Within optB88-vdW//rev-vdW-DF2, the splitting of an adsorbed H2 molecule into 2 H adatoms on Cl-precovered Rh(111), Cl coverage 7.0 nm⁻² (1.01 nm² cell) (remark: the same calculation in rev-vdW-DF2 missed its lab check on clean surfaces' barriers) is found to have a barrier height from the adsorbed reactant to the transition state of 0.31 eV, an activation barrier for the back reaction starting from separately adsorbed products of 0.62 eV and an ETS − E(gas-phase reactant) of 0.25 eV.

the reaction SiH3F* → SiH3* + F* on Mo/Si-terminated tetragonal MoSi2(110) was studied in RPBE//rev-vdW-DF2 (remark: it probably has a faster way to split), where its barrier height from the adsorbed reactant to the transition state equals 0.70 eV and its ETS − E(gas-phase reactant) equals 0.02 eV.

Within r²SCAN+rVV10//rev-vdW-DF2, the reaction HCHO* → CH2* + O* on Al-terminated Al3Ti(110) (remark: the same calculation in rev-vdW-DF2 missed its lab check) is found to have a barrier height from the adsorbed reactant to the transition state of 0.41 eV and an ETS − E(gas-phase reactant) of -1.29 eV.

Within optB88-vdW//rev-vdW-DF2, the elementary step CH3N* + * → CH3* + N* on Ru(0001) (remark: the same calculation in rev-vdW-DF2 missed its lab check) is found to have a barrier height from the adsorbed reactant to the transition state of 1.49 eV.

Within rev-vdW-DF2, the elementary step CH3CHCHC* + * → CH2CHCHC* + H* on Ir(211) (remark: this method missed its lab check) is found to have a barrier height from the adsorbed reactant to the transition state of 0.52 eV.

Within rev-vdW-DF2, SiH3N(CH3)2(ads) → N(CH3)2(ads) + SiH3(ads) on C49-TiSi2(021) (Si termination, a < c < b) (remark: this method missed its lab check; the surface itself rearranges; the barrier may be too low, as DFT didn't follow the whole path) is found to have a barrier height from the adsorbed reactant to the transition state of 0.58 eV and an ETS − E(gas-phase reactant) of -0.71 eV.

breakdown of CCHC(O)CCHC already adsorbed on molybdenum (110) into CCHC(C)O* and CHC* was studied in rev-vdW-DF2 (remark: this method missed its lab check), where its barrier height from the adsorbed reactant to the transition state equals 0.64 eV.

Within optB88-vdW//rev-vdW-DF2, the reaction NiO(EtCp)* → NiO* + (EtCp)* on Ni(111) (remark: the same calculation in rev-vdW-DF2 missed its lab check; the saddle has no imaginary mode on a rigid slab; close to its periodic image, so may depend on the cell's size; DFT didn't follow the whole path) is found to have a barrier height from the adsorbed reactant to the transition state of 0.64 eV.

Within RPBE//rev-vdW-DF2, the reaction TiCp(NH)Cl3* → TiCpCl3* + NH* on N/Ti-terminated TiN(100) is found to have a barrier height from the adsorbed reactant to the transition state of 1.71 eV.

bond scission in Ta(CH3O)3* to give Ta(CH3O)2* and CH3O* on the N-terminated ε-TaN(10-11) slab was studied in optB88-vdW//rev-vdW-DF2 (remark: the same calculation in rev-vdW-DF2 missed its lab check), where its barrier height from the adsorbed reactant to the transition state equals 0.61 eV.

Within RPBE//rev-vdW-DF2, the surface reaction cyclo[CH2CH2CH2CH2CH2]* → cyclo[CH2CH2CH2CH2CH]* + H* over the Si-terminated (111) plane of CoSi2 (remark: the reactant is unbound in this method, so this means little) is found to have a barrier height from the adsorbed reactant to the transition state of 1.35 eV.

Within optB88-vdW//rev-vdW-DF2, the reaction CHNH* → HCN* + H* on W(110) (remark: the same calculation in rev-vdW-DF2 missed its lab check) is found to have a barrier height from the adsorbed reactant to the transition state of 1.03 eV.

CH3CH(CH2)CH3(ads) → CH3C(CH2)CH3(ads) + H(ads) on Al-terminated RuAl(100) was studied in r²SCAN+rVV10//rev-vdW-DF2 (remark: the same calculation in rev-vdW-DF2 missed its lab check), where its barrier height from the adsorbed reactant to the transition state equals 1.00 eV.

Within RPBE//rev-vdW-DF2, the surface reaction SiH3OCH(CH2N(CH3)2)(CH3)(ads) → dmap(ads) + SiH3(ads) on δ-Ni2Si(100) (Ni termination, b < a < c) (dmap: 1-dimethylamino-2-propoxide) (remark: it probably has a faster way to split) is found to have a barrier height from the adsorbed reactant to the transition state of 1.78 eV and an ETS − E(gas-phase reactant) of 0.30 eV.

the reaction ring-C6* → chain-C6* on Al/Co-terminated CoAl(110) (chain-C6: a chain of bare carbon atoms, ring-C6: a ring of bare carbon atoms) was studied in optB88-vdW//rev-vdW-DF2 (remark: the same calculation in rev-vdW-DF2 missed its lab check), where its barrier height from the adsorbed reactant to the transition state equals 0.61 eV.

Within optB88-vdW//rev-vdW-DF2, Ni(CH2CHCH2)(ads) → Ni(CH2CCH2)(ads) + H(ads) on Si-terminated NiSi2(111) (remark: the same calculation in rev-vdW-DF2 missed its lab check; the barrier may be too low, as DFT didn't follow the whole path) is found to have a barrier height from the adsorbed reactant to the transition state of 1.74 eV.